Calculated properties

* C$_{6}$H$_{6}$ adsorbate on Rh(111): RPBE//rev-vdW-DF2 (remark: the same calculation in rev-vdW-DF2 missed its lab check; some starts fell apart, so it may be short-lived) adsorption energy ΔE$_{ads}$ (exothermic negative) -0.61 eV, ΔE$_{f}$ [CH$_{4}$(g)/H$_{2}$(g) reference] 6.39 eV
* OH on the Si(100)-(2×1):F surface, one F on every dimer atom, not dissociated, surface concentration 0.85E14 cm-2: ωB97M-V//r2SCAN+rVV10 (remark: not checked against measurements; at best metastable, as a reacted form is lower in r2SCAN+rVV10; a bond of the surface opens) adsorbate binding energy E$_{b}$ (more negative = stronger binding) -3.06 eV
* AlCl3 adsorbed on 4H-SiC(0001), with one OH on each top Si atom, coverage 1.02 per nm², intact: RPA@PBEsol//r2SCAN+rVV10 (remark: not checked against measurements; an idealized termination; counts from the monomer, though the vapour can be largely dimers) adsorbate binding energy E$_{b}$ (more negative = stronger binding) -1.37 eV
* BiMe3 adsorbed on hydroxylated α-Al2O3(0001), with 15.3 bridging OH per nm², not dissociated, surface concentration 0.73E14 cm-2: HSE06-D3//r2SCAN+rVV10 (remark: not checked against measurements) adsorbate binding energy E$_{b}$ (more negative = stronger binding) -0.67 eV
* ZnEt2 adsorbed on bare monoclinic HfO2(001), coverage 0.95 per nm², intact: r2SCAN+rVV10 (remark: not checked against measurements; the surface is metastable, as it has a lower form) adsorbate binding energy E$_{b}$ (more negative = stronger binding) -1.99 eV
* c-CH$_{2}$CH$_{2}$CH$_{2}$CH$_{2}$CH$_{2}$ adsorbed on the Si-terminated h-MoSi$_{2}$(10$\bar{1}$1) surface: RPBE//rev-vdW-DF2 (remark: the same calculation in rev-vdW-DF2 missed its lab check) adsorption energy ΔE$_{ads}$ (exothermic negative) 0.21 eV, ΔE$_{f}$ [CH$_{4}$(g)/H$_{2}$(g) reference] 4.32 eV
* CH$_{3}$/γ-TiAl(110) (Al-terminated): optB88-vdW//rev-vdW-DF2 (remark: the same calculation in rev-vdW-DF2 missed its lab check) adsorption energy ΔE$_{ads}$ (exothermic negative) -1.89 eV, ΔE$_{f}$ [CH$_{4}$(g)/H$_{2}$(g) reference] 0.52 eV
* SiMe3(NMe2) adsorbed on bare α-quartz SiO2(0001), closed by siloxane bridges, not dissociated, surface concentration 0.70E14 cm-2: rev-vdW-DF2//r2SCAN+rVV10 (remark: not checked against measurements) adsorbate binding energy E$_{b}$ (more negative = stronger binding) -0.47 eV